Calculated properties

At the HSE06 level, C10H12N4O4 (P2_1) shows a theoretical smallest direct band-gap energy E_g,dir of 4.80 eV and a theoretical fundamental gap including spin–orbit effects of 4.76 eV.